Calculated properties

Crystal  Case  Functional  Remark  Result
gaseous Pt(CO)3(PH3)  name: tricarbonyl(phosphine)platinum  r²SCAN-D4//ωB97X-D3(BJ)  not checked against measurements  vertical ionization potential 8.49 eV; adiabatic IP 7.83 eV; adiabatic EA (anion relaxes to weakly associated fragments) 1.08 eV; vertical detachment energy of the anion (weakly bound fragments) 1.70 eV
gaseous TiOF2  name: difluorooxotitanium  CCSD(T)//ωB97X-D3(BJ)  not checked against measurements  vertical ionization potential 12.76 eV; adiabatic IP 11.77 eV; E(neutral) − E(anion) with both at the neutral equilibrium geometry 1.47 eV; adiabatic EA 1.78 eV; anion VDE 2.00 eV